| formula | case | functional | remark | result |
|---|---|---|---|---|
| amorphous oxide with a metal composition of In:Ga:Zn = 2:1:3 | Zn atom (bonded to 5 O at 1.91 to 2.39 Å), defect-free quenched configuration #7 | DFT (r2SCAN) | such values missed their lab check; a learned potential made the glass | ⁶⁷Zn quadrupole coupling C_Q (eQV_zz/h) -19.6 MHz; quadrupole asymmetry parameter η 0.70 |
| aqueous conversion of [Cr(NO3)(OH)(H2O)4]⁺ (octahedral, quartet, ligand bound by 1 O) to [Cr(NO3)(OH)(H2O)3]⁺ (octahedral, quartet, ligand bound by 2 O) | balanced by liquid water; ligand, in any protonation state: nitrate | r2SCAN-D4/SMD//B3LYP-D4 with no outer waters | not checked against measurements; a structure keeps a stray imaginary mode | standard Gibbs energy difference (products − reactants) at 25 °C 13.4 kJ/mol |
| gaseous Ru(allyl)2(CO) | name: bis(allyl)(carbonyl)ruthenium | G0W0@ωB97X-D3(BJ)//ωB97X-D3(BJ) | not checked against measurements | negative of the energy of occupied level 13 relative to vacuum, counted from the highest, degenerate levels grouped 14.9 eV; negative of the energy of occupied level 14 relative to vacuum, counted from the highest, degenerate levels grouped 15.1 eV; negative of the energy of occupied level 15 relative to vacuum, counted from the highest, degenerate levels grouped 15.2 eV; negative of the energy of occupied level 16 relative to vacuum, counted from the highest, degenerate levels grouped 16.4 eV; negative of the energy of occupied level 17 relative to vacuum, counted from the highest, degenerate levels grouped 18.2 eV; negative of the energy of occupied level 18 relative to vacuum, counted from the highest, degenerate levels grouped 18.7 eV |
| β-Si₃N₄(0001) carrying 6.0 F nm⁻² and 6.0 NH nm⁻² | O atom (bonded to C and Al; accepting an H bond from N) of intact adsorbed AlMe2(OiPr), 0.67 nm⁻² coverage | HSE06 ΔSCF on r2SCAN+rVV10 geometries | not checked against measurements; at best metastable, as a reacted form is lower | O 1s BE shift (ref. O bound to C and Al in DMAI vapor) -1.00 eV |